Formula	Space group	Case	Theory	Remark	Result
SiHI/CoSi(100) with mixed Co/Si termination	-	-	RPBE//rev-vdW-DF2	the same calculation in rev-vdW-DF2 missed its lab check; a bond is so stretched that an adsorbate may be little more than its pieces	formation energy taking SiH<sub>4</sub>(g), HI(g) and H<sub>2</sub>(g) as reference states -1.41 eV
clean NiSi(010) (Pnma setting, b the shortest axis)	-	C atom (in CO; bonded to O, and to Ni of the surface) of reacted Mo(CO)6 (split into C5MoO5 (on Ni and Si) and CO (on Ni)), at a coverage of 0.89/nm²	r²SCAN ΔSCF on r²SCAN+rVV10 geometries	its lab check passed, but had no case like this; the thin slab distorts; the surface is metastable, as it has a lower form; other products may be lower	C 1s core-level binding energy (CLBE, Fermi-level reference, aligned to one measured peak) 286.29 eV
the gas-phase oxidative addition CuCl + SiH2Cl2 → CuH(SiHCl2)Cl	-	-	ωB97X-D3(BJ)	a species has a lower, rearranged form; the path may end in a higher isomer of the product; a species is a high-lying triplet, not what would really form	q<sub>Hirshfeld</sub>(Cu) in the product 0.39 e
Si<sub>4</sub>O<sub>5</sub>N<sub>2</sub> layer on the (001) surface of silicon	-	Si atom (bonded to 3 Si at 2.36 to 2.41 Å; 2.3 Å from the defect's centre; 3.2 Å into the Si from the interface) at a Si vacancy (charge 0; 1.8 Å into the Si from the interface) in a stack	hybrid DFT (HSE06)	one small model of the interface; atoms move off their sites	ground-state intrinsic atomic orbital charge q<sub>IAO</sub> of Si -0.28 e
reaction Ir(CH2CHCHCH2)(Cp)* → Ir(Cp)* + CH2CHCHCH2* on Ir(211)	-	-	rev-vdW-DF2	this method puts whole depositions too far uphill	reaction energy at infinite separation of the adsorbed species -1.85 eV
Si(100)(2×1) with 0.5 ML OH and 0.5 ML H paired on each dimer, with OH confined to one side of the row	-	surface Si atom (bonded to O and Si, and to 2 F and N of the adsorbate; 0.4 Å below the adsorbate-free surface's top heavy atom) beside reacted NF3 (split into N (on Si) and 3 × F (on Si)), at a coverage of 0.85/nm²	PBEsol ΔSCF on r²SCAN+rVV10 geometries	other products may be lower	BE(Si 2p3/2) relative to E<sub>vac</sub> of the surface prior to adsorption (single-line experimental calibration) 106.14 eV; binding energy offset of the silicon 2p3/2 photoemission peak from the substrate's own peak 2.43 eV
wurtzite ZnO with Mg on 66.7% of the cation sites	-	stress-free, one quasi-random Mg32Zn16O48 cell, lowest unconstrained path found for polarization reversal in 48 formula units	r²SCAN+rVV10	not checked against measurements; the path passes a structure below both polar states; its saddle is one of uniform reversal	activation barrier for ferroelectric switching 17.4 meV per formula unit
gas-phase reaction Si(NMe2)3(OH) → Si(NMe2)2(OH) + NMe2	-	-	ωB97M(2)//PBE0-D3(BJ)	not checked against measurements	bond dissociation enthalpy, ΔH_298 422.8 kJ mol⁻¹
β-Ga<sub>2</sub>O<sub>3</sub>(010), hydroxylated, terminal OH 5.8 nm⁻², bridging OH 5.8 nm⁻²	-	reaction O-H* + SnCl4 → O-SnCl3* + HCl (first ligand exchange), lateral cell area of 1.37 nm²	rev-vdW-DF2//r²SCAN+rVV10	r2SCAN+rVV10 missed its lab check on barriers; the saddle covers only part of the step	activation energy from the adsorbed state 1.24 eV; transition state energy with respect to the isolated reactants -0.25 eV; E<sub>a</sub>,rev (from adsorbed products) 0.11 eV; overall activation energy, largest rise from any state to a later one, with desorption included 1.24 eV
amorphous SiO<sub>2</sub> film surface with an areal OH density of 4.1/nm²	-	reaction O-H* + Ru(dmbd)(CO)3 → O-Ru(CO)3(dmbd·H)* (Ru(dmbd)(CO)3 = tricarbonyl(2,3-dimethylbutadiene)ruthenium) at a full inhibitor layer of bis(dimethylamino)dimethylsilane (bound by SiMe2(NMe2)2 + H* → SiC4H12N* + C2H7N; 2.1 per nm²), less one molecule per cell,, 1.45 nm² supercell, gas pressure 10 Pa	transition-state theory on rev-vdW-DF2//r²SCAN+rVV10	not checked against measurements; one patch of a glass that a learned potential made; the reference layer relaxed to a lower form; the slab has a lower form; with estimated vibrations	log10 of the site-normalized net reaction rate in s⁻¹ at 150 °C, with competing channels neglected -24.0; log10 of the site-normalized net reaction rate in s⁻¹ at 250 °C, with competing channels neglected -20.1; log10 of the site-normalized net reaction rate in s⁻¹ at 350 °C, with competing channels neglected -17.5
pyrite-type PdSb<sub>2</sub>	-	r2SCAN-optimized geometry	DFT-PBEsol	-	ρ₀λ figure of merit in the constant-mean-free-path approximation 27.4 ×10⁻¹⁶ Ω m²
a-Si<sub>3</sub>N<sub>4</sub>	-	reaction Si-N + H2 → Si-H + H-N of one molecule with one Si-N bond, a single typical 1.75 Å bond between the attacked Si (bound to 4 N) and the leaving N (bound to 3 Si, angles to the bond 113° and 123°)	r²SCAN+rVV10	not checked against measurements; a learned potential made the glass	pre-reactive complex energy relative to the separated reactants (free molecule and empty glass) 0.96 eV
rutile SnO<sub>2</sub>(110) fluorinated to a coverage of 9.3 F atoms/nm²	-	reaction Sn* + F* + CH4(g) → Sn(CH3)* + HF(g) at a top Sn atom (originally bonded to 5 O and 1 F), A = 1.29 nm² per surface cell	RPBE//r²SCAN+rVV10	not checked against measurements; a state may be metastable; sensitive to the slab's thickness	energy of reaction for ligand uptake 0.61 eV
4H-SiC	P6<sub>3</sub>mc, no. 186	silicon self-interstitial, 4H polytype, charge +3, spin 1/2, about C3v symmetry, nucleus: C with 4 Si at 1.87 to 1.90 Å, 4.7 Å from the atom with the most spin, mean of 3 alike	r²SCAN on HSE06 geometries	this charge is never the stable one; in a test radical the isotropic part was over 25% off the all-electron value	isotropic HFCC for ¹³C 6.81 MHz; anisotropic ¹³C HFC A<sub>aniso</sub> (A∥ = A<sub>iso</sub> + 2A_aniso) 0.82 MHz
dissociation of adsorbed (CH<sub>3</sub>)<sub>3</sub>CNH<sub>2</sub> into adsorbed CH<sub>3</sub>C(CH<sub>2</sub>)(CH<sub>3</sub>)NH<sub>2</sub> and H on Cu(111)	-	-	harmonic transition-state theory on rev-vdW-DF2	this method missed its lab check on barriers	decadic logarithm of the forward rate coefficient in s⁻¹ at 200 °C -1.8; decadic logarithm of the forward rate coefficient in s⁻¹ at 300 °C 0.7; decadic logarithm of the forward rate coefficient in s⁻¹ at 400 °C 2.4; log10 of the reverse reaction rate per site in s⁻¹ at unit coverages and 300 °C 7.3; log10 of the reaction probability per incident gas molecule at 300 °C -8.9
Bi_3/(2×2)-O/Ru(0001) (θ_O = 0.25 ML, O at hcp sites)	-	most stable structure that is 3D or stands on the surface	r²SCAN+rVV10	the slab's magnetism may be an artefact	shortest intracluster Bi–Bi distance 2.89 angstrom; shortest distance to a surface Ru atom 2.66 angstrom; overall charge state of the cluster from Bader charge analysis 0.66 e; Hirshfeld-partitioned net spin moment on the supported cluster 0.0 μB; adhesion energy relative to the free cluster frozen in its supported geometry (positive = bound) 4.48 eV
shandite-type Pb<sub>2</sub>Pd<sub>3</sub>Se<sub>2</sub>	-	r2SCAN-optimized geometry	LAK + Boltzmann transport with a constant relaxation time	the same calculation in r2SCAN missed its lab check on Hall coefficients for a constant mean free path; the mean Hall coefficient's sign depends on the scattering that is assumed	ordinary Hall effect (OHE) coefficient in a weak a-axis magnetic field at 295 K (negative for electrons) -20.8 ×10⁻¹⁰ m³/C; weak-field ordinary Hall constant at 295 K for a c-axis field (positive if hole-like) -12.0 ×10⁻¹⁰ m³/C; ordinary Hall coefficient R<sub>0</sub> in the weak-field limit at 295 K, averaged over directions (negative for electron-like carriers) -17.8 ×10⁻¹⁰ m³/C
rhombohedral Pt<sub>4</sub>La<sub>3</sub>	R-3, no. 148	r2SCAN-optimized geometry	DFT (r2SCAN)	-	a-axis ρ₀λ figure of merit in the constant-mean-free-path approximation 37.7 ×10⁻¹⁶ Ω m²; (ρ₀λ)_c, constant mean free path 20.9 ×10⁻¹⁶ Ω m²; ratio λ/⟨σ⟩ of mean free path to direction-averaged conductivity (constant λ) 29.7 ×10⁻¹⁶ Ω m²
gaseous Hhfac	-	name: hexafluoroacetylacetone (enol)	ωB97X-D3(BJ)	-	oxygen–hydrogen bond length 0.995 angstrom; carbon–hydrogen bond length 1.088 angstrom
HfZrO4	P21	Sb on Hf's site, an ordered alloy	DFT (r2SCAN)	-	shortest Sb–O bond length, q = +1 1.97 angstrom; displacement of Sb from the lattice site in charge state +1 0.10 angstrom
Ge-doped t-ZrO<sub>2</sub> (P42/nmc, 6.25% Ge on cation sites)	-	ε<sub>xx</sub> = ε<sub>yy</sub> = +2% referred to the polar phase's (111) plane, this phase's own lowest-energy orientation, one SQS realization, Zr<sub>30</sub>Ge<sub>2</sub>O<sub>64</sub>	DFT (r2SCAN)	the same calculation in r2SCAN+rVV10 missed its lab check; the tetragonal cell is distorted, and is tetragonal only on average	one third of the trace of the static dielectric tensor at fixed strain 35.5; clamped static out-of-plane κ for a fourfold axis about 55° to the film normal 28.0; minimum principal static dielectric constant (clamped, constant strain) 19.4; intermediate principal static dielectric constant (strain-clamped) 33.4; highest principal static relative permittivity at constant strain 53.6
amorphous In-Ga-Zn-O (In:Ga:Zn = 2:2:1)	-	In atom (neighbours O at 2.02, 2.06, 2.15, 2.22 and 2.53 Å; nearest metal Ga at 2.98 Å; 3.55 Å from the defect) at interstitial H (charge +1; as a hydroxyl; nearest metals Ga at 2.3 Å, Ga at 2.5 Å, Zn at 2.6 Å, In at 2.7 Å and Zn at 3.2 Å)	r²SCAN ΔSCF	not checked against measurements; a learned potential made the glass; without the cell's charged background, about 0.2 eV higher per unit of positive charge	In 3d XPS binding energy shift vs. the mean over In atoms in the defect-free film 0.68 eV
the aqueous cleavage of the Si-O bond of Si(CH3)(OH)2-OSiH3 (a cluster model of a low-k organosilicate) by HF2⁻	-	3 further explicit waters, etchant at 1 mol/L, associative path	ωB97M-V/SMD//B3LYP-D4	this method missed its lab check; the change with temperature is unreliable	overall free-energy barrier ΔG‡ (80 °C, largest climb from the reactants or any earlier minimum) 68.6 kJ mol⁻¹; base-10 logarithm of the per-bond Eyring rate in s⁻¹ at 80 °C and an etchant concentration of 1 mol L⁻¹ 2.7
one Co atom on free-standing graphene with a single C vacancy	-	-	RPBE on r²SCAN+rVV10 geometries	not checked against measurements; leaving the opening costs more	activation energy for penetration of the sheet from the site where it lands 2.87 eV